First-principles data

HSE06 hybrid DFT predicts that the (11-20) intermetallic Mg4RhAu2Ag surface [#166] (film thickness 4.5 Å) has a work function Φ of 3.72 eV.

HSE06 hybrid DFT predicts that bromine incorporated on the sulfur sublattice (site 1 of 2) in La4PtSeS2 [#10] (1-in-8 replacement) has a substitutional energy of 1.62 eV.

r²SCAN+rVV10 predicts that GeO [#44] has a harmonic mean of the directional hole effective masses of 1.260 m_0.

AM05 gives yttrium incorporated on the calcium sublattice in calcium lanthanum silver fluoride Ca2LaAgF8 [#139] (1-in-4 replacement) (remark: doubtful) a net spin magnetic moment per cell of 0.333 Bohr magnetons and a maximum atom-resolved spin moment of 0.042 Bohr magnetons.

DD-PBE0 predicts that antimony incorporated on the zinc sublattice (4-fold site) in zinc hafnium oxide Zn2HfO4 [#74] (1-in-8 replacement) has a computed energy gap between occupied and unoccupied states of 1.489 eV, a net spin magnetic moment per cell of 1 Bohr magnetons and a maximum atom-resolved spin moment of 0.509 Bohr magnetons.

r²SCAN+rVV10 gives platinum incorporated on the palladium sublattice in intermetallic Y2RhPd [#123] (1-in-8 replacement) a mean density of states in a window of roughly ±0.4 eV centred on EF of 0.522 states/eV per atom.

PET-OMat-S (machine-learned potential) gives a neutral nickel vacancy in intermetallic Fe5Co2Ni [#6] (32-atom supercell, referenced to the pure elements) a formation enthalpy of 1.84 eV.

r²SCAN-L gives a neutral lanthanum vacancy in calcium lanthanum tin nitride CaLa2SnN [#123] (30-atom supercell, referenced to the pure elements) (remark: doubtful: it includes the strain energy of another functional's geometry) a formation enthalpy of 1.17 eV.